DFT results

At the DFT (PBEsol) level, Ta$_{3}$W$_{2}$Ru in P4/mmm, #123 shows a D(E) averaged from about 0.2 eV below to about 0.2 eV above E$_{F}$ of 0.552 states/eV per atom, a G$_{VRH}$ of 99.97 GPa, a modulus of elasticity (Hill average) of 266.9 GPa, an elastic stiffness constant C$_{11}$ of 410.7 GPa, an elastic stiffness constant C$_{12}$ of 213.7 GPa and an elastic stiffness constant C$_{13}$ of 181.9 GPa.
At the DFT-LDA level, full-Heusler VRu$_{2}$Si (at 5 GPa) (remark: not the ground state) shows a D(E) averaged from about 0.2 eV below to about 0.2 eV above E$_{F}$ of 1.026 states/eV per atom, an average electron speed at the Fermi level of 1.923 10⁵ m/s, a degree of spin polarisation around E$_{F}$ of 40.18 % and a maximum local spin moment of 0.524 Bohr magnetons.
At the DFT (PBEsol) level, LaMgPtGe$_{2}$ in I-4m2, #119 (on the lattice of SrMgPtGe2) shows a D(E) averaged from about 0.2 eV below to about 0.2 eV above E$_{F}$ of 0.262 states/eV per atom, a free-carrier plasma energy averaged over all directions of 3.712 eV, a basal-plane Drude plasma energy ħω_p of 3.873 eV, an intraband plasma energy for polarisation parallel to the c axis of 3.368 eV, a (ρλ)_avg over directions of 23.24 10⁻¹⁶ Ω m² and an ab-plane ρ × λ of 22.80 10⁻¹⁶ Ω m².
According to AM05, Sc$_{3}$ZrCu$_{2}$ in P4/mmm, #123 has a D(E) averaged from about 0.2 eV below to about 0.2 eV above E$_{F}$ of 0.910 states/eV per atom.
According to optB86b-vdW, WRu$_{2}$Ni in P4/mmm, #123 (+2% uniaxial strain along [001], other dimensions held) has a D(E) averaged from about 0.2 eV below to about 0.2 eV above E$_{F}$ of 0.668 states/eV per atom, an average electron speed at the Fermi level of 4.213 10⁵ m/s, an E$_{strain}$ of 6.790 meV per atom and a σ$_{uniaxial}$ (tensile > 0) of 8.242 GPa.
At the r2SCAN+rVV10 level, Zr$_{2}$As in P4/nmm, #129 shows a D(E) averaged from about 0.2 eV below to about 0.2 eV above E$_{F}$ of 0.545 states/eV per atom.
At the r2SCAN+SOC level, Nb$_{2}$VAlN$_{2}$ in Imm2, #44 (remark: doubtful: the average over energy may be far from the value at the Fermi level itself, and can even change the other way) shows a D(E) averaged from about 0.2 eV below to about 0.2 eV above E$_{F}$ of 0.576 states/eV per atom.
According to DFT (PBEsol), Nb2NiSi2 in Immm has a D(E) averaged from about 0.2 eV below to about 0.2 eV above E$_{F}$ of 0.295 states/eV per atom, a G$_{VRH}$ of 134.1 GPa, a modulus of elasticity (Hill average) of 333.2 GPa, a free-carrier plasma energy averaged over all directions of 2.705 eV, a (ρλ)_avg over directions of 26.41 10⁻¹⁶ Ω m² and a Poisson's ratio (Hill) of 0.242.
According to LAK, TaCuNi in P63/mmc (on the lattice of TaIrNi) has a D(E) averaged from about 0.2 eV below to about 0.2 eV above E$_{F}$ of 0.666 states/eV per atom and a maximum local spin moment of 0.000 Bohr magnetons.
According to DFT (PBEsol), MgLaIr$_{2}$Ge$_{2}$ in P-3m1, #164 has a D(E) averaged from about 0.2 eV below to about 0.2 eV above E$_{F}$ of 0.498 states/eV per atom, a G$_{VRH}$ of 59.30 GPa, a modulus of elasticity (Hill average) of 152.9 GPa, an elastic stiffness constant C$_{11}$ of 238.2 GPa, an elastic stiffness constant C$_{12}$ of 90.96 GPa and an elastic stiffness constant C$_{13}$ of 71.81 GPa.
At the TASK level, L12-ordered Au$_{3}$Cu (-4.5% uniaxial strain along [111], other dimensions held) (remark: doubtful) shows a D(E) averaged from about 0.2 eV below to about 0.2 eV above E$_{F}$ of 0.266 states/eV per atom and an average electron speed at the Fermi level of 10.12 10⁵ m/s.
At the TM level, A15 Nb$_{3}$Pt in Pm-3n, #223 shows a D(E) averaged from about 0.2 eV below to about 0.2 eV above E$_{F}$ of 1.291 states/eV per atom.